[LDA] In₃GaTe₂Se₂ (Cm), 2D form, 2-layer stack (remark: doubtful): VBM depth below vacuum = 5.46 eV
[r²SCAN] GaAl5As6 (Cm), S substituting for As (site 1 of 6), 1 in 18: lattice constant a = 14.85 Å, unit-cell parameter b = 4.003 Å, lattice parameter c = 9.560 Å, avg. dopant–NN distance (4 neighbors) = 2.464 Å, ΔV_atom/V_atom = -0.096 %